[hybrid DFT (HSE06)] zircon (ZrSiO4), Si-site vacancy, charge -1, spin 1/2, about C1 symmetry, nucleus: O with 1 Si at 1.63 Å and 2 Zr at 2.17 to 2.23 Å, 2.67 Å from the atom with the most spin (remark: the state is in doubt): ¹⁷O HFC principal value A_ii (lowest in magnitude) = -3.36 MHz, ¹⁷O HFC principal value A_ii (second largest in magnitude) = -3.50 MHz, largest-magnitude principal value of the ¹⁷O hyperfine tensor = -13.1 MHz, core spin-polarisation contribution to A_iso(¹⁷O) = 2.33 MHz
[hybrid DFT (HSE06)] monoclinic HfO2 (P2_1/c), Co at an interstitial site, charge +1, spin 1, about Ci symmetry, nucleus: O with 4 Hf at 2.16 to 2.26 Å, 3.1 Å from the atom with the most spin, mean of 2 alike: ¹⁷O HFC principal value A_ii (lowest in magnitude) = 0.03 MHz, ¹⁷O HFC principal value A_ii (second largest in magnitude) = 0.82 MHz, largest-magnitude principal value of the ¹⁷O hyperfine tensor = 0.92 MHz, core spin-polarisation contribution to A_iso(¹⁷O) = -0.08 MHz